Within r2SCAN+rVV10, PtTe$_{4}$Ti$_{2}$ (space group #8) is found to have an atomic volume of 25.3 Å³ per atom.
Within r2SCAN meta-GGA, AgZrO3 (space group P21/c) is found to have an atomic volume of 12.4 Å³ per atom.
CrN$_{3}$Th$_{2}$ (space group #71) was studied in DFT (PBEsol), where its atomic volume equals 14.1 Å³ per atom.
MoO$_{7}$V$_{2}$ (space group #99) was studied in r2SCAN+U+rVV10, where its atomic volume equals 12.7 Å³ per atom.
Within r2SCAN+U, MnO$_{5}$ScTh (space group #62) is found to have an atomic volume of 13.2 Å³ per atom.
Ag$_{2}$NbTaTe$_{5}$ (space group #2) was studied in r2SCAN+rVV10, where its atomic volume equals 25.8 Å³ per atom.
Cu$_{3}$LiMn$_{5}$O$_{12}$ (space group #24) was studied in HSE06 hybrid DFT, where its atomic volume equals 9.9 Å³ per atom.
Within r2SCANh, MgS$_{2}$Zn (space group #92) is found to have an atomic volume of 22.0 Å³ per atom.
Within r2SCAN+rVV10, Sb$_{2}$Se$_{5}$W (space group #143) is found to have an atomic volume of 25.3 Å³ per atom.
Sr3RhO5 (space group P4/mbm) was studied in r2SCAN meta-GGA, where its atomic volume equals 14.6 Å³ per atom.
Within r2SCAN+U, BCoO$_{6}$W (space group #2) is found to have an atomic volume of 10.2 Å³ per atom.
Co$_{3}$Mg$_{3}$Sc$_{2}$ (space group #164) was studied in r2SCAN meta-GGA, where its atomic volume equals 17.4 Å³ per atom.